Calculations on Cu2Ni4FeMnN2 in #139 with GGA-PBEsol (remark: not the ground state) yield a V/N of 10.2 Å3/atom. Calculations on K2Sr2AsPO8 in #38 with GGA-PBEsol yield a V/N of 15.6 Å3/atom.